Calculated properties

crystal & symmetry & case & functional & remark & result \\
\hline
reaction AlH3(N(CH3)3)* → AlH3* + N(CH3)3* on Mo(110) precovered with 2.9 (CH3)3CN per nm² & - & simulation cell of 1.75 nm² in the surface plane & harmonic transition-state theory on rev-vdW-DF2 & this method missed its lab check on clean surfaces' barriers; it may split as it lands; only an estimate, as no saddle converged; may be too fast, as any rise to the separated fragments isn't counted & log10 of the forward rate coefficient in s⁻¹ at 200 °C 3.1; log10 of the forward rate coefficient in s⁻¹ at 300 °C 5.2; log10 of the forward rate coefficient in s⁻¹ at 400 °C 6.7 \\
the aqueous cleavage of the Si-N bond of Si(NH2)2(OH)-NHSiH3 (a cluster model of silicon nitride) by water & - & 6 further explicit waters, in pure water, associative path & ωB97M-V/SMD//B3LYP-D4 & this method missed its lab check & ΔE_elec of the product complex vs. separated reactants -118.4 kJ mol⁻¹ \\
amorphous Ga-Zn-O with Ga:Zn = 5:1 & - & O atom (bonded to 2 Ga and 1 Zn; 3.19 Å from the defect) at an O vacancy with one H 2.9 Å away (charge -1; as H on metal; the missing O was bonded to 3 Ga; the metals nearest to the vacant site are Ga at 1.5 Å, Ga at 1.6 Å, Ga at 2.1 Å, Ga at 3.1 Å and Ga at 3.5 Å) & LAK on r2SCAN geometries & such values missed their lab check; a learned potential made the glass; metals trap two of the electrons & ¹⁷O quadrupole coupling C_Q (eQV_zz/h) 4.42 MHz \\
SiO2 on Si0.5Ge0.5(001) strained to Si & - & O vacancy (charge 0; 0.7 Å into the amorphous SiO2 from the interface; nearest its centre are Si at 1.3 Å, Si at 1.4 Å and O at 2.4 Å) in a stack & PBEsol on HSE06 geometries & atoms' shifts narrowly missed their lab check; one small model of the interface; the alloy is an ordered stand-in & defect-induced Ge 2p BE shift in the initial-state approximation (one atom, 3.1 Å from the defect center) 0.09 eV; defect-induced O 1s BE shift in the initial-state approximation (one atom, 3.4 Å from the defect center) 0.06 eV; defect-induced Si 2p BE shift in the initial-state approximation (one atom, 3.4 Å from the defect center) 0.10 eV; defect-induced O 1s BE shift in the initial-state approximation (one atom, 3.7 Å from the defect center) 0.05 eV; defect-induced O 1s BE shift in the initial-state approximation (one atom, 3.9 Å from the defect center) 0.03 eV; defect-induced Si 2p BE shift in the initial-state approximation (one atom, 3.9 Å from the defect center) -0.01 eV \\
O vacancy with 2 added H atoms near the amorphous Al2O3/amorphous SiO2 interface & - & 1.7 Å into the a-SiO2 from interface 1 & hybrid DFT (HSE06) & one site in one model & total spin moment in charge state 0 0.00 μ_B \\
AlN & P63mc & interstitial Mg at the threading mixed (a+c) dislocation, Burgers vector 1/3⟨11-23⟩, line along [0001], glide plane (1-100), lowest core structure found, one defect per 10.0 Å of line & DFT (r2SCAN) & not checked against measurements & Fermi level above the bulk VBM at which the defect at the core changes between charge states +2 and +1 1.28 eV; Fermi level above the bulk VBM at which the defect at the core changes between charge states +1 and 0 1.51 eV; Fermi level above the bulk VBM at which the defect at the core changes between charge states 0 and -2 3.06 eV; (+2/0) transition level above the bulk valence band maximum for the defect in bulk material 4.13 eV; (0/-1) transition level above the bulk valence band maximum for the defect in bulk material 4.74 eV \\
Al_Hf at the (011) twin boundary in monoclinic HfO2 & - & Hf-site substitution at 0.4 Å from the boundary plane, charge -1, 1.13 nm² per solute atom & DFT (r2SCAN) & not checked against measurements; no finite-size charge correction; the two grains differ in potential & E_seg relative to a substitutional site in bulk HfO2 (negative if bound) -1.03 eV \\
rutile GeO2 (P42/mnm) doped with Sb on 4.17% of the Ge sites (1.5×10²¹ cm⁻³) & - & periodic dopants in charge state q = 0, undoped lattice parameters from r2SCAN, w/o SOC & HSE06 on r2SCAN geometries & this method missed its lab check & calculated dopant-induced band-gap change ΔEg between host-derived band edges -0.193 eV \\
aqueous-phase Si–N bond breaking by HF in silicon nitride modeled by the Si(NHSiH3)(NH2)2-NH2 cluster & - & 3 added explicit waters, c(etchant) = 1 mol/L, along the associative path & ωB97M-V/SMD//B3LYP-D4 & this method missed its lab check; ωB97M-V's Si-N barriers are far below those from measured etch rates & gas-phase electronic term ΔE‡_gas of the Gibbs energy of activation at 25 °C -10.9 kJ mol⁻¹; implicit solvation contribution to the free energy barrier at 25 °C 42.4 kJ mol⁻¹; contribution of the zero-point energy change to the free energy of activation at 25 °C -8.4 kJ mol⁻¹; thermal enthalpy component of the free energy barrier at 25 °C 2.0 kJ mol⁻¹; entropic component of the activation free energy (−TΔS, 25 °C) -5.6 kJ mol⁻¹ \\
amorphous In-Ga-O with In:Ga = 1:2 & - & Ga atom (bonded to 4 O at 1.82 to 1.92 Å) (the lower in coupling of 2 such), defect-free, melt-quenched sample 6 & r2SCAN with semicore states & such values missed their lab check; a learned potential made the glass & nuclear quadrupole coupling constant C_Q of ⁷¹Ga 11.4 MHz \\
clean hexagonal La2O3(0001) & - & reacted SiHMe3 (split into C3H9Si (on O) and H (on La)), coverage = 0.83/nm2 & r2SCAN on r2SCAN+rVV10 geometries & other products may be lower & adsorbate-induced vacuum level shift relative to the adsorbate-free surface -0.24 eV \\
clean (110) surface of GaP & - & etch step PF3(g) → F (on 1 Ga) + PF2 (on 1 P) (PF3 breaking its P-F bond), lateral cell area of 1.25 nm² & rev-vdW-DF2//r2SCAN+rVV10 & not checked against measurements & intrinsic activation energy (relative to the adsorbed reactant) 0.47 eV; energy of the TS referenced to the separated reactants 0.12 eV; activation barrier in the reverse direction 0.41 eV; overall barrier (largest rise from any state to a later one) 0.47 eV \\
a-In–Ga–Zn–O with cation ratio In:Ga:Zn = 5:1:6 & - & O atom (bonded to 4 In; 3.36 Å from the defect) at an O vacancy (charge +2; the missing O was bonded to 1 In and 3 Zn; nearest metals Zn at 2.2 Å, In at 2.3 Å, Zn at 2.3 Å, Zn at 2.9 Å and Zn at 3.7 Å) & DFT (r2SCAN) & such values missed their lab check; a learned potential made the glass; includes a lasting rearrangement of the glass & ¹⁷O quadrupole coupling C_Q (eQV_zz/h) -1.68 MHz; η (EFG) 0.59 \\
gallium nitride GaN & - & Ca incorporated on the Ga sublattice neighboring F incorporated on the N sublattice (CaGa–FN), charge state +1, Cs symmetry & RPBE at r2SCAN's lattice & - & interatomic distance d_F–Ga from the defect F, averaged over 2 adjacent Ga atoms 2.136 Å \\
cubic Y2O3 & Ia-3 & N incorporated on the O sublattice neighboring a missing Y atom (NO–VY), charge -3, spin 1/2, on the Y site with 6 O at a mean 2.28 Å, about C1 symmetry, nucleus: O with 3 Y at 2.13 to 2.23 Å, 3.25 Å from the atom with the most spin & r2SCAN on HSE06 geometries & in a test radical the isotropic part was over 25% off the all-electron value & isotropic part of the ¹⁷O hyperfine tensor -3.72 MHz; ¹⁷O anisotropic hfi parameter (A∥ − a)/2 -2.50 MHz \\
hydroxylated m-ZrO2(001) (7.5 bridging OH nm⁻²) after exchange of 5.6 OH nm⁻² for Cl & - & removal of one surface atom as ZrCl4(g), lateral cell area of 1.07 nm² & RPBE//r2SCAN+rVV10 & not checked against measurements; an upper bound & minimum removal energy over the sites sampled, any ligands coming from the surface 0.10 eV \\